{"compound": "FeCoB", "space_group": "#46", "system": "(010) surface, 5.0 Å slab", "method": "PBEsol", "N(E) within ~0.2 eV of E_F [states/eV per atom]": 0.907, "spin polarisation in the vicinity of the Fermi level [%]": -39.62, "largest local spin magnetic moment μ_spin [Bohr magnetons]": 2.537}
{"compound": "SnNbVS₆", "space_group": "#8", "system": "sheet, thickness 1 layer", "method": "LDA", "N(E) within ~0.2 eV of E_F [states/eV per atom]": 0.544, "spin polarisation in the vicinity of the Fermi level [%]": 7.62, "largest local spin magnetic moment μ_spin [Bohr magnetons]": 0.407}
{"compound": "Sr₂N", "space_group": "#166", "system": "(11-20) surface, 9.5 Å slab", "method": "PBE", "N(E) within ~0.2 eV of E_F [states/eV per atom]": 0.392}
{"compound": "AlBAs₂", "space_group": "#12", "system": "(110) surface, 10.5 Å slab", "method": "PBE", "N(E) within ~0.2 eV of E_F [states/eV per atom]": 0.327}
{"compound": "CoAl6", "space_group": "Immm", "system": "(010) surface, 9.4 Å film", "method": "r²SCAN", "N(E) within ~0.2 eV of E_F [states/eV per atom]": 0.478}
{"compound": "ordered Zr₀.₅Ti₀.₅N", "space_group": "#187", "system": "(11-20) surface, 9.1 Å slab", "method": "vdW-DF-cx", "N(E) within ~0.2 eV of E_F [states/eV per atom]": 0.528}
{"compound": "WMo₂", "space_group": "#69", "method": "PBEsol", "N(E) within ~0.2 eV of E_F [states/eV per atom]": 0.571, "average Fermi velocity [10⁵ m/s]": 7.346}
{"compound": "ScAu2In", "system": "(110) film, about 7 Å thick, with Ag for the outermost Au", "method": "LDA", "remark": "doubtful", "N(E) within ~0.2 eV of E_F [states/eV per atom]": 0.679}
{"compound": "NiCu₄Al₅", "space_group": "#8", "system": "(010) surface, 6.1 Å slab", "method": "PBE", "remark": "doubtful", "N(E) within ~0.2 eV of E_F [states/eV per atom]": 0.492}
{"compound": "ordered TiSi₀.₅Ge₀.₅", "space_group": "#187", "system": "(11-20) surface, 7.0 Å slab", "method": "SCAN", "N(E) within ~0.2 eV of E_F [states/eV per atom]": 0.971}
{"compound": "ordered TiGe₀.₅Si₁.₅", "space_group": "#5", "system": "(100) surface, 4.2 Å slab", "method": "LDA", "N(E) within ~0.2 eV of E_F [states/eV per atom]": 0.679}
{"compound": "CoCuAl", "system": "(100) film, roughly 7 Å in thickness, outermost Al sites occupied by Sn", "method": "PBEsol", "N(E) within ~0.2 eV of E_F [states/eV per atom]": 0.915, "spin polarisation in the vicinity of the Fermi level [%]": -19.18, "largest local spin magnetic moment μ_spin [Bohr magnetons]": 1.321}
{"compound": "face-centered cubic Pd", "system": "(111) surface, 13.4 Å slab", "method": "PBEsol", "N(E) within ~0.2 eV of E_F [states/eV per atom]": 2.208}
{"compound": "IrNiSi₂", "space_group": "#31", "system": "(100) surface, 5.2 Å slab", "method": "PBE", "N(E) within ~0.2 eV of E_F [states/eV per atom]": 0.444}
{"compound": "ordered Hf₀.₇₅Zr₀.₂₅N", "space_group": "#44", "system": "(100) surface, 4.7 Å slab", "method": "PBE", "N(E) within ~0.2 eV of E_F [states/eV per atom]": 0.662}
{"compound": "CaAlSi", "system": "(11-20) film, ca. 10 Å thick, in the ordered crystal's own setting, outermost Ca sites occupied by Sr", "method": "MS2", "N(E) within ~0.2 eV of E_F [states/eV per atom]": 0.418}
{"compound": "Sr₂CuO₄", "space_group": "#139", "system": "(001) surface, 12.1 Å slab", "method": "LDA", "remark": "doubtful", "N(E) within ~0.2 eV of E_F [states/eV per atom]": 0.368}
{"compound": "WMo2C3", "space_group": "Cm", "system": "(010) surface, 7.2 Å film", "method": "PBEsol", "N(E) within ~0.2 eV of E_F [states/eV per atom]": 0.447}
{"compound": "ZrCl", "space_group": "R-3m", "system": "sheet, 1 layer", "method": "PBE+D3(BJ)", "remark": "doubtful", "N(E) within ~0.2 eV of E_F [states/eV per atom]": 0.239}
{"compound": "L12 MnZn₃", "space_group": "#221", "system": "(111) surface, 8.8 Å slab", "method": "optB86b-vdW", "remark": "not the ground state", "N(E) within ~0.2 eV of E_F [states/eV per atom]": 0.626, "largest local spin magnetic moment μ_spin [Bohr magnetons]": 3.534}
{"compound": "LaTe", "system": "(001) film, roughly 10 Å in thickness, outermost La sites occupied by Ce", "method": "WC", "N(E) within ~0.2 eV of E_F [states/eV per atom]": 3.993, "largest local spin magnetic moment μ_spin [Bohr magnetons]": 0.000}
{"compound": "PtAuIn₄", "space_group": "#166", "method": "PBE", "N(E) within ~0.2 eV of E_F [states/eV per atom]": 0.381, "G_VRH [GPa]": 23.86, "isotropic Young's modulus in the Voigt–Reuss–Hill (VRH) scheme [GPa]": 64.16, "C11 [GPa]": 102.2, "C12 [GPa]": 52.94, "C13 [GPa]": 51.84}
{"compound": "VS₂", "space_group": "#166", "system": "sheet, 2L", "method": "LDA", "N(E) within ~0.2 eV of E_F [states/eV per atom]": 0.729}
{"compound": "Pb3Si2C3", "space_group": "P3m1", "system": "sheet, 2 layers", "method": "rev-vdW-DF2", "N(E) within ~0.2 eV of E_F [states/eV per atom]": 0.201}